DFT results

The etch step (*Si)GeH2F + HCl(g) → *SiH + GeH2ClF(g) (HCl breaking the last Ge-Si back bond) on hydrogen-terminated silicon (111) with one Si-H bond per top-layer atom (cell area 1.15 nm²) was studied in r²SCAN+rVV10, where its product Si-H bond length (new bond) equals 1.50 Å.